r2SCAN gives IrCaGe₃ (#107) a mean Bader basin volume (Ca) of 14.1 Å³, a mean Bader basin volume (Ir) of 25.0 Å³ and a mean Bader basin volume (Ge) of 19.5 Å³.